DFT results

- Sc3IrCu2 (P-3m1): r²SCAN (remark: metallic, and in good metals electrons carry most of the heat) B/G ratio 2.50, longitudinal sound velocity 4.95 km s⁻¹, transverse acoustic velocity 2.53 km s⁻¹, Debye-averaged speed of sound 2.83 km s⁻¹, ΘD 329 K, κph,min 0.85 W m-1 K-1
- Ca3TeO6 (P21/c): r²SCAN B/G ratio 1.83, longitudinal sound velocity 7.03 km s⁻¹, transverse acoustic velocity 3.95 km s⁻¹, Debye-averaged speed of sound 4.40 km s⁻¹, ΘD 557 K, κph,min 1.5 W m-1 K-1
- Co2PdS4 (Fd-3m): r²SCAN (remark: metallic, and in good metals electrons carry most of the heat) B/G ratio 4.47, longitudinal sound velocity 5.57 km s⁻¹, transverse acoustic velocity 2.31 km s⁻¹, Debye-averaged speed of sound 2.62 km s⁻¹, ΘD 313 K, κph,min 0.91 W m-1 K-1
- AgAlSnSe4 (I-4): r2SCAN+rVV10 B/G ratio 2.23, longitudinal sound velocity 3.32 km s⁻¹, transverse acoustic velocity 1.76 km s⁻¹, Debye-averaged speed of sound 1.97 km s⁻¹, ΘD 196 K, κph,min 0.43 W m-1 K-1
- SrZnSn2 (P21/m): r²SCAN (remark: metallic, and in good metals electrons carry most of the heat) B/G ratio 1.97, longitudinal sound velocity 3.62 km s⁻¹, transverse acoustic velocity 1.99 km s⁻¹, Debye-averaged speed of sound 2.22 km s⁻¹, ΘD 219 K, κph,min 0.47 W m-1 K-1
- C14H9O10S2Yb (P-1): r2SCAN+rVV10 B/G ratio 1.90, longitudinal sound velocity 4.31 km s⁻¹, transverse acoustic velocity 2.39 km s⁻¹, Debye-averaged speed of sound 2.67 km s⁻¹, ΘD 363 K, κph,min 1.1 W m-1 K-1
- anticotunnite Li2S: r²SCAN B/G ratio 1.84, longitudinal sound velocity 6.37 km s⁻¹, transverse acoustic velocity 3.57 km s⁻¹, Debye-averaged speed of sound 3.98 km s⁻¹, ΘD 487 K, κph,min 1.3 W m-1 K-1
- DyNi(SO4)(OH)3 (Pnma): r2SCAN+U B/G ratio 1.96, longitudinal sound velocity 5.44 km s⁻¹, transverse acoustic velocity 3.00 km s⁻¹, Debye-averaged speed of sound 3.34 km s⁻¹, ΘD 462 K, κph,min 1.4 W m-1 K-1
- BiGeSbO6 (P-31c): r²SCAN B/G ratio 2.12, longitudinal sound velocity 5.98 km s⁻¹, transverse acoustic velocity 3.22 km s⁻¹, Debye-averaged speed of sound 3.59 km s⁻¹, ΘD 458 K, κph,min 1.3 W m-1 K-1
- Ba3In4Bi2 (C2/m): r2SCAN+rVV10 (remark: metallic, and in good metals electrons carry most of the heat) B/G ratio 1.86, longitudinal sound velocity 2.86 km s⁻¹, transverse acoustic velocity 1.60 km s⁻¹, Debye-averaged speed of sound 1.78 km s⁻¹, ΘD 162 K, κph,min 0.32 W m-1 K-1
- SrPtP (P213): r²SCAN (remark: metallic, and in good metals electrons carry most of the heat) B/G ratio 2.74, longitudinal sound velocity 4.20 km s⁻¹, transverse acoustic velocity 2.08 km s⁻¹, Debye-averaged speed of sound 2.34 km s⁻¹, ΘD 249 K, κph,min 0.60 W m-1 K-1
- Sr3Au4Zn2 (C2/m): r²SCAN (remark: metallic, and in good metals electrons carry most of the heat) B/G ratio 2.59, longitudinal sound velocity 3.09 km s⁻¹, transverse acoustic velocity 1.56 km s⁻¹, Debye-averaged speed of sound 1.75 km s⁻¹, ΘD 179 K, κph,min 0.41 W m-1 K-1
- Fe3Co (Immm): r²SCAN (remark: metallic, and in good metals electrons carry most of the heat) B/G ratio 1.90, longitudinal sound velocity 6.33 km s⁻¹, transverse acoustic velocity 3.52 km s⁻¹, Debye-averaged speed of sound 3.92 km s⁻¹, ΘD 517 K, κph,min 1.5 W m-1 K-1
- TaAu4Zn5 (P4/mmm): r²SCAN (remark: metallic, and in good metals electrons carry most of the heat) B/G ratio 3.94, longitudinal sound velocity 3.75 km s⁻¹, transverse acoustic velocity 1.63 km s⁻¹, Debye-averaged speed of sound 1.84 km s⁻¹, ΘD 219 K, κph,min 0.62 W m-1 K-1
- Mg3Zn4Ga4 (Immm): r²SCAN (remark: metallic, and in good metals electrons carry most of the heat) B/G ratio 2.85, longitudinal sound velocity 4.14 km s⁻¹, transverse acoustic velocity 2.02 km s⁻¹, Debye-averaged speed of sound 2.27 km s⁻¹, ΘD 262 K, κph,min 0.68 W m-1 K-1
- HoCoSn (Pnma): r²SCAN (remark: metallic, and in good metals electrons carry most of the heat) B/G ratio 1.56, longitudinal sound velocity 4.00 km s⁻¹, transverse acoustic velocity 2.36 km s⁻¹, Debye-averaged speed of sound 2.61 km s⁻¹, ΘD 283 K, κph,min 0.64 W m-1 K-1